Calculated properties

Al3Cu4PtAg2 (space group P3m1, #156) was studied in MACE-MPA-0 (machine-learned potential) (remark: without LO-TO splitting), where its highest-frequency Γ mode without LO–TO splitting equals 334 1/cm.
Within PET-OMat-S (machine-learned potential), Fe3YCa2O8 (space group P4/mmm, #123) (remark: without LO-TO splitting) is found to have a highest-frequency Γ mode without LO–TO splitting of 689 1/cm.
C12H16Cl2AuN4O8 (space group P-1, #2) was studied in r2SCAN+D3(BJ) (remark: without LO-TO splitting), where its highest-frequency Γ mode without LO–TO splitting equals 3490 1/cm.
Sc4BSb2 (space group I4/mmm) was studied in GGA-PBEsol (remark: without LO-TO splitting), where its highest-frequency Γ mode without LO–TO splitting equals 601 1/cm.
Cd3Au4Hf2 (space group P-3m1, #164) was studied in PET-MAD-S 1.6 (machine-learned potential) (remark: without LO-TO splitting), where its highest-frequency Γ mode without LO–TO splitting equals 141 1/cm.
WMn2Ni (space group P4/mmm) was studied in GGA-PBEsol (remark: without LO-TO splitting), where its highest-frequency Γ mode without LO–TO splitting equals 286 1/cm.
Within SevenNet-l3i5 (machine-learned potential), Y4Si5Ge3 (space group C2) (remark: without LO-TO splitting) is found to have a highest-frequency Γ mode without LO–TO splitting of 410 1/cm.
Within GGA-PBEsol, CdNa2GeO4 (space group I-4, #82) (remark: without LO-TO splitting) is found to have a highest-frequency Γ mode without LO–TO splitting of 711 1/cm.